Calculated properties

Calculations on iPrOH adsorbed on Ru(0001), with a full layer of H in fcc hollows (0.99 intact molecules per nm²) with r2SCAN+rVV10 yield a shortest nonbonded distance from O of the adsorbed species to Ru of the substrate surface of 3.12 angstrom. Calculations on an O atom (neighbours Ga at 1.86 Å (which has 4 O), Zn at 1.94 Å (4 O), In at 2.32 Å (6 O), In at 2.40 Å (6 O)) in low-density amorphous InGaZnO4 (5.53 g/cm³) (defect-free quenched configuration #4, spectral broadening 1 eV, measured ZnO peak used as the energy calibration standard) with r2SCAN with half a core hole (remark: such values missed their lab check; a learned potential made the glass) yield an O K-edge onset energy (σ = 0.25 Mb) of 532.02 eV, an E_centroid (O K-edge XAS, 528–548 eV) of 538.92 eV, a photon energy of the 1st of 3 absorption maxima at the oxygen K edge of 533.7 eV, a hν at the 2nd of 3 O K-edge absorption maxima of 537.0 eV and a photon energy at the 3rd of 3 O K-edge absorption maxima of 546.1 eV. With r2SCAN-D4/SMD//B3LYP-D4 with 12 explicit outer waters, we obtain for the aqueous equilibrium [AsO2(OH)2]⁻ + H3PO4 ⇌ [As(HPO4)(OH)4]⁻ (ligand, in any protonation state: phosphate) (remark: not checked against measurements, and ωB97M-V/SMD's mean absolute error on binding constants is 1.8 log units) a decimal logarithm of the equilibrium constant K at 25 °C of -8.3. With r2SCAN+rVV10, we obtain for an individual H2S molecule on an unsupported graphene monolayer containing a single-ring six-vacancy cluster with 6 N_C substitutions on its rim (in its physisorption well on the way out) (remark: the molecule can also react with the sheet) a distance dCM along the surface normal from the sheet's mid-plane to the centre of mass of 2.24 angstrom, a lateral center-of-mass offset from the defect center of 0.24 angstrom, an angle between the line from the molecule's S to the mean of its H and the normal that points away from the sheet of 113 degrees, a Bader net charge Q_mol on the molecule of 0.01 e, a minimum distance between S of the molecule and N of the sheet of 3.44 angstrom and a minimum distance between H of the molecule and N of the sheet of 2.85 angstrom. Calculations on SF4 adsorbate on a clean CoSi2(111) substrate ending in a Si/Co/Si trilayer (coverage 0.91 per nm², reacted: split into SF (on Co and Si) and 3 × F (on Si), 3 S-F bonds opened) with rev-vdW-DF2 (remark: not checked against measurements; other products may be lower) yield an energy of reactive adsorption from the gas phase, negative for exothermic adsorption of -6.76 eV. With ωB97M-V/SMD//B3LYP-D4 with 12 explicit outer waters plus a DLPNO-CCSD(T) correction found without them, we obtain for the formation of [ZnCl3(H2O)]⁻ from [ZnCl2(H2O)2] and Cl⁻ in water with release of H2O (remark: the same calculation in ωB97M-V/SMD missed its lab check; the method's mean absolute error on like measurements is 2.3 log units) a log10 of the complex formation constant at 25 °C of -1.1. Calculations on S on Si's site next to Sn on Si's site in diamond cubic Si [Fd-3m] (net spin 0 μB at charge +2 and 1 μB at charge +1) with HISS (remark: such values missed their lab check) yield a Franck–Condon relaxation energy in charge state +2 after a vertical transition from charge state +1 of 0.04 eV, a Huang–Rhys S of the final charge state +2 after a vertical transition at the geometry of charge state +1 of 1.3, an effective phonon energy ħΩ in charge state +2, along the +2/+1 configuration coordinate of 27 meV, a Franck–Condon relaxation energy in charge state +1 after a vertical transition from charge state +2 of 0.03 eV, a Huang–Rhys S of the final charge state +1 after a vertical transition at the geometry of charge state +2 of 1.2 and an effective phonon energy ħΩ in charge state +1, along the +2/+1 configuration coordinate of 25 meV. With transition-state theory on rev-vdW-DF2//r2SCAN+rVV10, we obtain for ethanethiol adsorbed on amorphous SiO2 film surface with an areal OH density of 4.1/nm² (1.45 nm² supercell) (remark: not checked against measurements; one patch of a glass that a learned potential made; the slab has a lower form) an activation energy for molecular desorption from the Arrhenius equation at 250 °C of 0.68 eV, a 150 °C rate constant for desorption as the intact molecule, as log10(k/s⁻¹) of 8.0, a 250 °C rate constant for desorption as the intact molecule, as log10(k/s⁻¹) of 9.5, a 350 °C rate constant for desorption as the intact molecule, as log10(k/s⁻¹) of 10.6 and a 450 °C rate constant for desorption as the intact molecule, as log10(k/s⁻¹) of 11.3. Calculations on the reaction HfCp(NH)* → HfCpN* + H* on Hf/N-terminated HfN(100) with harmonic transition-state theory on RPBE//rev-vdW-DF2 (remark: the program warned about an electronic state; the barrier may be too low, as DFT didn't follow the whole path) yield a log10(kf/s⁻¹) at 200 °C of 2.3, a log10(kf/s⁻¹) at 300 °C of 4.1, a log10(kf/s⁻¹) at 400 °C of 5.3 and a log10 of the reverse rate constant in s⁻¹ at 300 °C, per site at unit coverages of 6.9. With harmonic transition-state theory on RPBE//rev-vdW-DF2, we obtain for the reaction Ti(C2H4)Cl3* → TiCl3* + C2H4* on Al-terminated γ-TiAl(110) a log10(kf/s⁻¹) at 200 °C of 7.4, a log10(kf/s⁻¹) at 300 °C of 8.4 and a log10(kf/s⁻¹) at 400 °C of 9.1. Calculations on the reaction Hf(OCH3)4* + 4 H* (on O) → Hf vacancy holding 4 H + Hf(OCH3)4(g) at a top Hf atom (originally bonded to 5 O) on bare a-HfO2 slab (1.19 nm² surface cell) with r2SCAN+rVV10 (remark: not checked against measurements; a state may be metastable; one patch of a glass that a learned potential made) yield an energy to desorb the etch product of 3.66 eV. With HSE06, we obtain for the Va(O)-N(O) complex in corundum (Al2O3) (charge +2, spin 1/2, about C1 symmetry, nucleus: O with 4 Al at 1.87 to 1.96 Å, 2.57 Å from the atom with the most spin) an isotropic ¹⁷O HFCC of -8.95 MHz, an A_dip(¹⁷O) (A∥ = A_iso + 2A_dip) of -5.40 MHz, a ¹⁷O NQCC of 2.50 MHz, a η of 0.58, a spin density integrated over the atom's Voronoi cell of 0.028 electrons and a s-orbital spin population in the atom's PAW sphere of 0.001 electrons. With r2SCAN+rVV10 with PBEsol's Born charges and ε∞, we obtain for perovskite-type CaTiO3 co-doped on the O sublattice with 1 N and 1 F per 8 formula units (lowest-energy config. found, stress = 0, SG P1, pseudocubic a ≤ b ≤ c, single domain, 0 K, const. strain) (remark: this method missed its lab check; functionals disagree on how polar it is; the cell is polar, so this may be a frozen ferroelectric's response; r2SCAN+rVV10 overestimates undoped CaTiO3's permittivity) a relative permittivity εr in the b direction from the D–E chord between ±1 MV/cm of 128, an electric-field-induced polarisation at 1 MV/cm along the stiffer of +b and −b of 11.21 μC cm⁻², a Wst (1 MV/cm, E ∥ b, stiffer sense) of 5.09 J/cm³, an electric-field-induced polarisation under 1 MV/cm in the more polarisable sense of the b axis of 11.25 μC cm⁻² and a stored energy density at 1 MV/cm along the b axis for the softer field polarity of 4.98 J/cm³. Calculations on Zn substituting for Cu at an intrinsic stacking fault (ISF) on (111) in Cu [Fm-3m] with r²SCAN (remark: not checked against measurements) yield a segregation energy at the site closest to the fault plane (negative = bound) of -0.031 eV. Calculations on the gas-phase dissociation AsH2(NEt2) → AsH2 + NEt2 with CCSD(T)//ωB97X-D3(BJ) (remark: not checked against measurements) yield a bond dissociation energy D_0 of 2.24 eV. With PBEsol on rescaled r2SCAN geometries, we obtain for a free-standing [10-10] NW (diameter 0.92 nm) of MoP [P-6m2] (modeled as a periodic Mo13P13 cell of 26 atoms) (remark: functionals differ widely on its moments) a DOS at EF of 0.670 states/(eV atom). With B3LYP-D4/C-PCM, we obtain for the first transition state in the aqueous cleavage of the Ge-F bond of Ge(OH)3-F by HCl (3 further explicit waters, etchant at 1 mol/L, its parts already together, associative path; at this point: Ge-Cl forms) an internuclear distance of the scissile Ge–F bond to the leaving group of 1.760 angstrom, an imaginary frequency magnitude of 32 1/cm, an internuclear distance of the nascent Ge–Cl bond of 3.111 angstrom and an angle between the forming bond and the leaving-group bond of 169 °. With ωB97M-V//ωB97X-D3(BJ), we obtain for the gas-phase ion-pair formation e⁻ + MoO2MeCl → MoO2Me⁺ + Cl⁻ + e⁻ (remark: not checked against measurements) a minimum energy thermochemically required for the reaction at 0 K of 9.51 eV. Calculations on ZrO2, polar orthorhombic phase (Pca21) (ε_biax = +2%, (101) film, monodomain, axes: 1 long, 3 along P (P = 0 in fluorite)) with LDA (remark: not checked against measurements) yield a stiffness tensor element c11 of 353 GPa, a stiffness tensor element c22 of 396 GPa, a stiffness tensor element c33 of 372 GPa, a stiffness tensor element c23 of 126 GPa, a stiffness tensor element c13 of 108 GPa and a stiffness tensor element c12 of 129 GPa. With PBE0-D3(BJ)//ωB97X-D3(BJ), we obtain for dissociative electron capture by gaseous CH2(SiH3)2 to give SiH3CHSiH3 + H⁻ (parent molecule: 1,3-disilapropane) (remark: not checked against measurements) a minimum energy thermochemically required for the reaction at 0 K of 3.48 eV. With scalar-relativistic ωB97M-V, we obtain for a free pair of neutral titanium and niobium atoms (lowest electronic state found, relative to the separated-atom limit) (remark: not checked against measurements) an E_int at R = 2 Å of -1.430 eV. Calculations on In(Mo) in Mo [Im-3m] with r²SCAN (remark: the same calculation in PBEsol missed its lab check) yield a principal value of the isotropic elastic dipole tensor, P (positive = expansive) of 6.5 eV. With LDA, we obtain for Ga-substituted rutile TiO2 with interstitial hydrogen (8-f.u. supercell, 2 Ga_Ti, 2 H_i) (lowest-energy arrangement identified, zero stress, space group P1, ideal rutile cell setting with a ≤ b) (remark: not checked against measurements; undoped rutile TiO2 comes out much too soft; includes local shifts around the defects) an average polar displacement of Ti along a of 0.030 angstrom, an avg. Ti polar shift ∥ b of 0.028 angstrom, an average Ti polar off-centering along c of 0.032 angstrom and a polarization estimated from nominal ionic charges of 5.5 μC cm⁻². With PBEsol, we obtain for wz-GaN with a cation-site Sb concentration of 8.33% (fully relaxed, single Ga44Sb4N48 SQS, single domain) (remark: the same calculation in r2SCAN+rVV10 missed its lab check; the gap is narrow, which makes responses unsure) a d33 of 0.0 pm/V, a d31 of 0.1 pm/V, a d15 of -3.2 pm/V and a d33,f piezo coefficient of a clamped thin film (c-axis direction) of 0.05 pm/V. Calculations on an O atom (neighbours In at 2.06 Å (which has 5 O), In at 2.16 Å (5 O), In at 2.32 Å (6 O); 2.36 Å from the defect) at an O vacancy (charge +2; the missing O was bonded to 4 In; nearest metals In at 2.1 Å, In at 2.2 Å, In at 2.4 Å, In at 2.8 Å and In at 3.6 Å) in amorphous In-Zn oxide (In:Zn = 5:1) with LAK ΔSCF on r2SCAN geometries (remark: not checked against measurements; a learned potential made the glass; without the cell's charged background, about 0.2 eV higher per unit of positive charge) yield an EB(O 1s) − ⟨EB(O 1s, defect-free film)⟩ of -0.17 eV. Calculations on the gas-phase dissociation MoO(Me-amd)⁺ → Mo(Me-amd)⁺ + O (Me-amd: N,N'-dimethylacetamidinato) with ωB97M-V//ωB97X-D3(BJ) (remark: not checked against measurements) yield a fragmentation energy at 0 K of 6.03 eV. Calculations on the gas-phase ion-pair formation e⁻ + Si(nPr)Cl2 → Si(nPr)Cl⁺ + Cl⁻ + e⁻ with CCSD(T)//ωB97X-D3(BJ) (remark: not checked against measurements) yield a minimum energy thermochemically required for the reaction at 0 K of 8.09 eV. With ωB97M-V//ωB97X-D3(BJ), we obtain for the TeCl⁺ + NCO⁻ channel in the electron-impact ion-pair dissociation of gas-phase TeCl(NCO) (remark: not checked against measurements) a minimum energy thermochemically required for the reaction at 0 K of 7.83 eV. With r2SCAN on PBEsol geometries, we obtain for random vacancies on the N sublattice of W2N [I4_1/amd] (6.2 defects per 100 lattice sites, i.e. 19% of the N sublattice) an estimated relative weight of W states in the Fermi-level PDOS of 96 % and an estimated relative weight of N states in the Fermi-level PDOS of 4 %. With HSE06 on r2SCAN+rVV10 geometries, we obtain for Ga,Nb:HfO2, orthorhombic Pbcn, 12.5% Ga + 12.5% Nb on cation sites (fully relaxed, single Hf24Ga4Nb4O64 SQS) (remark: not checked against measurements) a HOMO energy relative to the polar Pca2_1 phase, anion-aligned of -0.30 eV and a CBM position referenced to the CBM of the polar Pca21 phase, using anion alignment of -0.01 eV. With DD-RSH-CAM, we obtain for H(i) in α-As2Te3 a minimum H–Te interatomic distance in charge state +1 of 1.73 angstrom and a minimum H–As interatomic distance in charge state -1 of 1.56 angstrom. Calculations on the reaction AlH2(dmap)* → AlH(dmap)* + H* on Al/Ni-terminated NiAl(110) (dmap: 1-dimethylamino-2-propoxide) with RPBE//rev-vdW-DF2 (remark: this method puts whole depositions too far uphill) yield a reaction energy with each species adsorbed separately of -0.25 eV.